compound & space group & method & density [g/cm³] & energy above competing phases [meV/atom] & cohesive energy [eV/atom] & states at Fermi level [per eV per atom] \\
\hline
Sc2GeS & No. 141 & r2SCAN & 4.16 & 3 & 5.26 & 0.15 \\